First-principles data

At the r²SCAN+U+V (U and V by linear response) level, CrOCl (space group Pmmn) (element: Cr) shows a maximum local magnetic moment (r2SCAN+U+V) of 2.52 Bohr magnetons.